HfZrO4 (Pc), Y on Hf's site, net spin 2 μB at charge +1 and 1 μB at charge 0, in a metastable form at charge 0
functional: r2SCAN
remark: the same atoms are lower as another defect; one charge would lose its carrier to a band; the host also self-traps holes; such energies were too low in their lab check
vertical photoionization energy for hole emission from charge state +1: 0.73 eV

bare m-HfO2(-111) surface, C atom (in C2H3O2; bonded to 2 O and C) of reacted acetic acid (split into C2H3O2 (on Hf) and H (on O)), surface concentration Γ = 0.76 nm⁻²
functional: r2SCAN ΔSCF on r2SCAN+rVV10 geometries
remark: not checked against measurements; other products may be lower
initial-state C 1s CLS vs. C with 2 O and one C as nearest neighbors in AcOH vapor: 0.74 eV

I-doped Ir(100) (one substitutional dopant, site 3.8 Å below the surface)
functional: rev-vdW-DF2
remark: the real surface reconstructs, unlike this one
perpendicular height of iodine measured from the outermost atoms of the clean surface: -3.71 angstrom
I offset from the lattice site: 0.05 angstrom
I–Ir nearest-neighbour distance: 2.80 angstrom
q_Bader(I): 0.53 e
max. host atom displacement: 0.12 angstrom

amorphous Si3N4 with 4.3×10¹⁴ cm⁻² NH2 and 4.3×10¹⁴ cm⁻² NH, reaction N-H* + HfCl4 → N-HfCl3* + HCl at a full inhibitor layer of trichloro(propyl)silane (bound by Si(nPr)Cl3 + H* → SiC3H7Cl2* + HCl; 2.6 per nm²), less one molecule per cell,, cell footprint 1.16 nm², gas pressure set to 10 Pa
functional: transition-state theory on rev-vdW-DF2//r2SCAN+rVV10
remark: not checked against measurements; an unconfirmed saddle; its edge-sharing tetrahedra may be unusually reactive; one patch of a glass that a learned potential made; the slab has a lower form; with estimated vibrations
log10 of the net rate per site in s⁻¹ at 150 °C, ignoring competing reactions: -15.5
log10 of the net rate per site in s⁻¹ at 250 °C, ignoring competing reactions: -12.9
log10 of the net rate per site in s⁻¹ at 350 °C, ignoring competing reactions: -11.1

Hf–Pb pair (neutral atoms, isolated), lowest-energy state found, with respect to the isolated atoms
functional: scalar-relativistic r2SCAN
remark: not checked against measurements
interaction energy at a separation of 1 Å: 336.3 eV
interaction energy at a separation of 1.1 Å: 215.9 eV

Cl–Fe pair (neutral atoms, isolated), lowest-energy electronic state found
functional: scalar-relativistic r2SCAN
highest occupied molecular orbital (HOMO) energy at r = 1.1 Å: -5.12 eV
highest occupied molecular orbital (HOMO) energy at r = 1.2 Å: -5.29 eV
highest occupied molecular orbital (HOMO) energy at r = 1.3 Å: -5.14 eV
highest occupied molecular orbital (HOMO) energy at r = 1.4 Å: -4.79 eV
highest occupied molecular orbital (HOMO) energy at r = 1.5 Å: -4.58 eV
highest occupied molecular orbital (HOMO) energy at r = 1.6 Å: -4.46 eV

CF4 on fluorinated α-Al2O3(0001) with 15.3 bridging F/nm², adsorbed without dissociation, 0.73/nm²
functional: ωB97M-V//r2SCAN+rVV10
remark: not checked against measurements
adsorption energy (negative if bound): -0.19 eV

dissociation of adsorbed AlH2F into adsorbed AlHF and H on the Al/Ir-terminated IrAl(110) surface
functional: RPBE//rev-vdW-DF2
ETS − E(gas-phase reactant): -2.97 eV

copper substituting for silicon at the Σ5 (310)[001] symmetric tilt grain boundary in fluorite NiSi2, Si-site substitution at the site of greatest compression, GB area per solute 0.92 nm²
functional: r2SCAN
remark: not checked against measurements
solute segregation energy, referenced to a substitutional site in bulk NiSi2 (negative values favour segregation): 0.74 eV

H-terminated Si(001)-(2×1) except at the reaction site, reaction SiCl3* + H* → SiCl2* + HCl(g) (elimination from an adsorbed fragment; the group's Cl leaves with the other site's H, and its Si atom bonds to that site) at the two atoms of one dimer (Ge-SiCl3 and Ge-H), cell cross-section 2.36 nm² parallel to the surface
functional: r2SCAN+rVV10
new Si-Ge bond length in the product: 2.34 angstrom

gaseous InH2(OH2), name: aquadihydridoindium
functional: ωB97X-D3(BJ)
indium–hydrogen distance (centre to ligand): 1.760 angstrom
r(In-O): 2.508 angstrom
H-In-H bond angle: 119 deg
H-In-O bond angle: 88 deg

gaseous BiOCl⁻, doublet, anion of: chlorooxobismuth
functional: ωB97X-D3(BJ)
r(Bi-O): 1.929 angstrom
r(Bi-Cl): 2.598 angstrom
Cl-Bi-O bond angle: 104 deg

H-transfer step from adsorbed CH3NH2 to the Ni(111) surface, CH3NH2* → CH2NH2* + H*
functional: rev-vdW-DF2
remark: not checked against measurements
reaction energy at infinite separation of the adsorbed species: 0.09 eV

amorphous InGaZnO4 with a low mass density of 5.53 g cm⁻³, In atom (bonded to 5 O; 3.31 Å from the defect) at interstitial H (charge -1; as a hydroxyl; nearest metals Zn at 2.4 Å, Zn at 2.6 Å, In at 2.8 Å, Zn at 3.2 Å and In at 3.3 Å)
functional: r2SCAN
remark: such values missed their lab check, which had only other elements; a learned potential made the glass; metals trap two of the electrons, and in HSE06 such forms are almost never as stable as charge +1
¹¹⁵In quadrupole coupling C_Q (eQV_zz/h): -168 MHz
quadrupole asymmetry parameter η: 0.72

RhSi (P213), free-standing 1.04 nm diameter [111] nanowire, 54 atoms per repeat, as Rh27Si27
functional: r2SCAN
remark: not checked against measurements; partly reconstructed from the ideal cut
energy per atom relative to the bulk crystal at 0 K: 0.625 eV/atom
excess energy normalized by the nominal surface area at 0 K: 2.03 J/m2

the reaction TaHCl4* + H* → TaCl4* + H2* on Al-terminated Al3Ta(110)
functional: r2SCAN+rVV10//rev-vdW-DF2
remark: this method puts whole depositions too far uphill; the program warned about an electronic state
reaction energy at infinite separation of the adsorbed species: -0.30 eV

Si28B6P4O75 model of BPSG with three B and two P for every 14 Si, reaction B-O + HF → B-F + H-O of one molecule with one B-O bond, at one 1.35 Å bond selected for low product energy, attacked B coordinated by 3 O, leaving O by 1 B and 1 Si, B–O–Si angle 134°
functional: PBE0-D3(BJ) on r2SCAN+rVV10 geometries
remark: the glass is a bond-switching model
calculated Γ-point band gap of the cell before the molecule is introduced: 7.73 eV
calculated zone-centre energy gap of the cell before the neighbouring molecule reacts: 7.73 eV

gas-phase reaction Al(CH3CH(CH2)CH3)2(MeCp) → AlH(CH3CH(CH2)CH3)(MeCp) + CH3C(CH2)CH3
functional: ωB97M(2)//PBE0-D3(BJ)
remark: the same calculation in ωB97M-V missed its lab check on main-group barriers
enthalpy of activation at 298 K for a single step: 140.8 kJ mol⁻¹

manganese substituted for silicon at the Σ11 (113)[1-10] symmetrical tilt grain boundary in fluorite-structured CoSi2, solute concentration at the boundary of 1 atom/0.94 nm²
functional: r2SCAN
remark: not checked against measurements; the host has moments that may be an artifact; the fracture surfaces are metastable
Δ(2γ_int) per solute atom in the Rice-Wang model, solute at its most stable site on either fracture surface (negative = embrittling): -0.95 eV
W_sep(segregated) − W_sep(clean), solute at the lowest-energy site on either fracture surface: -0.16 J/m2
FS segregation energy of the solute from a substitutional site in bulk CoSi2, minimum-energy site on either fracture surface (negative = bound): -1.64 eV

Ti–I pair (neutral atoms, isolated), energy: CM frame, scattering: classical, potential: repulsive part, state: lowest found
functional: scalar-relativistic PBE0
remark: not checked against measurements
momentum-transfer cross section at 100 eV: 4.85 Å²
momentum-transfer cross section at 300 eV: 2.93 Å²
momentum-transfer cross section at 1000 eV: 1.48 Å²
momentum-transfer cross section at 3000 eV: 0.756 Å²

4H-SiC (P63mc), W on C's site, on the 2b site with 4 Si neighbours at a mean 1.88 Å
functional: DD-RSH-CAM
PL FWHM (300 K, hole capture, initial charge 0): 0.35 eV

interstitial Ru in amorphous TiO2, for q = 0, averaged over cells with only the lowest-energy site of each counted
functional: r2SCAN
remark: a learned potential made the glass
q_Bader(Ru): 0.66 e
M_tot: 0 Bohr magnetons

Ti-doped polar orthorhombic HfO2 (Pca2₁) with Ti on 3.12% of cation sites, cell relaxed to zero stress, single Hf31TiO64 SQS, lowest-energy polarization inversion path found with no imposed uniformity, 32 f.u.
functional: r2SCAN
remark: not checked against measurements
switching barrier Eb: 65.1 meV per formula unit

bare Cu(111), ordered monolayer of the thiol C12H10S (R-SH → RS* + ½ H2, R = biphenyl-4-yl), 4.55 molecules per nm², 2 per cell
functional: BEEF-vdW on rev-vdW-DF2 geometries
remark: not checked against measurements
work function of the surface without the monolayer: 4.99 eV